We ran HSE06@PBE on NaZnHCl2 (Pmmm) (at 5 GPa) and found that its calculated energy band gap is 3.53 eV.